Simulation summary

GGA-PBEsol run on Al4 La1 (I4/mmm) finished: electronic density of states near the Fermi level (within about 0.2 eV) = 0.491 states/eV per atom, Voigt–Reuss–Hill shear modulus = 30.04 GPa, Hill-averaged Young's modulus = 79.45 GPa, elastic stiffness constant C11 = 99.23 GPa, elastic stiffness constant C12 = 61.97 GPa, elastic stiffness constant C13 = 56.73 GPa
HSE run on silicon (Ia-3), +3.6% shear strain between [001] and [110] finished: calculated direct gap Eg,dir = 0.157 eV, strain energy per atom = 5.439 meV atom⁻¹, shear stress τ = 2.695 GPa; vs lab value: unstrained Si (BC8, Ia-3): band gap 0.03 eV (direct)
PET-MAD-S 1.6 (machine-learned potential) run on Ga1 In1 N2 (R-3m), at 3 GPa finished: V/N = 11 Å³ per atom
GGA-PBEsol run on Ba1 F8 Pb2 Ra1 (P4/mmm) finished: enthalpy of formation = -3.1 eV/atom
DFT-LDA run on Ag1 C1 Nb2 (P6_3/mmc) finished: electronic density of states near the Fermi level (within about 0.2 eV) = 0.523 states/eV per atom
r²SCAN run on BaSrLa4Mg2O10 (I422) (remark: doubtful) finished: hole effective mass (harmonic mean over directions) = 1.084 m0
PBEsol+DMFT run on ScRuCo2C (P4/mmm), -1% biaxial strain in the (001) plane finished: largest long-lived d-shell local moment in the paramagnetic state = 0.337 μB, largest equal-time local magnetic moment of any d shell = 1.484 μB, mass enhancement m*/m = 1.677
GGA-PBEsol run on Cd1 Pb4 Se6 Sn1 (P-3m1) finished: Voigt–Reuss–Hill shear modulus = 25.64 GPa, Hill-averaged Young's modulus = 66.85 GPa, elastic stiffness constant C11 = 87.62 GPa, elastic stiffness constant C12 = 38.66 GPa, elastic stiffness constant C13 = 44.48 GPa, elastic stiffness constant C33 = 79.84 GPa
r²SCAN run on sodium zinc arsenate (I-4), +2% uniaxial strain along [100], other dimensions held (remark: doubtful: two programs disagree under PBEsol) finished: shortest O nearest-neighbour distance = 1.693 angstrom, longest center-to-vertex distance in the O coordination polyhedron = 1.695 angstrom
r²SCAN+D3(BJ)-ATM run on Au1 Ir2 Y3 (P4/mmm) finished: enthalpy of formation = -0.9 eV/atom
r²SCAN run on Cd1 Na1 Rb1 Se2 (I-4m2) finished: V/N = 29 Å³ per atom
GGA-PBEsol run on Ca4 Cl5 P1 (C2/m), +2% uniaxial strain along [100] finished: strain energy per atom = 2.017 meV atom⁻¹, applied uniaxial stress (σ > 0 for tension) = 1.169 GPa